Simulation summary

With DFT (r2SCAN), we obtain for V5W5Si6 (space group Cm) a D_calc of 10.18 g/cm3, an energy above the convex hull of competing phases of 41 meV/atom, a cohesive energy per atom of 6.11 eV atom⁻¹ and a density of states at the Fermi energy of 0.63 per eV per atom.
Calculations on CdIn₄Sb₄S (space group R3m, rhombohedral) with r²SCAN with spin-orbit coupling yield an E_inv (r2SCAN, negative for inverted bands) of -0.18 eV.
With DFT (r2SCAN), we obtain for FeAl3 (space group P42/mnm) a shear modulus of 82 GPa and an elastic modulus (E) of 201 GPa. Measurements on FeAl3 (C2/m) find a Young's modulus of 130 GPa.
Calculations on a neutral Mn vacancy in MnPt5Sb (space group P4/mmm) with DFT (r2SCAN) yield a net moment change per monovacancy (ΔM_vac) of -4.96 μ_B.
Calculations on CdZn₄O₅ (space group I4̄m2, tetragonal) with hybrid DFT (HSE06) yield a mean atomic volume of 12.7 Å³/atom.
Calculations on the Cu₂CdGeTe₄(001) surface (space group I4̄2m, tetragonal) with DFT (r2SCAN) (remark: may be polar) yield a surface energy σ of 0.77 J m-2.
With r²SCAN+rVV10, we obtain for Zr₂Te₃ (space group R3̄, rhombohedral) a computed bandgap of 0.00 eV.
Calculations on a neutral C-site vacancy in Mo₂Cr₃C₂ (space group C2/m, monoclinic) with DFT (r2SCAN) yield a net moment change per monovacancy (ΔM_vac) of -2.14 μ_B.
Calculations on the LiSn₃Se₄(100) surface (space group I4/mmm, tetragonal) with RPBE yield a surface energy σ of 0.04 J m-2.
Calculations on YSc₁₇Ir₆O₃₆ (space group P1, triclinic) with r²SCANh yield a formation energy of -3.08 eV atom⁻¹.
Calculations on La₂SnO₅ (space group Pnma, orthorhombic) with DFT (r2SCAN) yield a shear modulus of 59 GPa and an elastic modulus (E) of 156 GPa.
Calculations on Li₂Mn₄N₃ (space group P2₁/c, monoclinic) with DFT (r2SCAN) yield a mean atomic volume of 10.8 Å³/atom.